{"compound": "InGaZnO₄ (amorphous)", "system": "O atom (bonded to 2 In, 1 Ga and 1 Zn; 2.85 Å from the defect) at an O vacancy holding two H (charge 0; as two H on metals; the missing O was bonded to 2 In and 1 Zn; nearest metals In at 2.0 Å, In at 2.4 Å, Zn at 3.2 Å, Ga at 3.3 Å and Ga at 3.6 Å)", "method": "r2SCAN", "remark": "such values missed their lab check; a learned potential made the glass", "¹⁷O C_Q [MHz]": -2.32, "asymmetry parameter η of the electric field gradient tensor": 0.37}